DFT results

Crystal	Space group	Case	Theory	Result
ordered Mg₀.₃₇₅Zn₀.₂₅Cd₀.₃₇₅S	Pm, #6	-	DFT-r2SCAN	volume 22.8 Å³ per atom
InGa3Se3S	P3m1	-	DFT (LDA)	calculated smallest direct gap 0.481 eV
IrPd₅GeSi₂	Amm2, #38	-	DFT-r2SCAN	longest distance from Si to its first shell of neighbours 2.941 Å
ordered Rb₀.₅K₀.₅Cu	Fm-3m, #225	at p = 2 GPa	DFT-PBEsol	density of states within about 0.2 eV of the Fermi level 0.107 states/eV per atom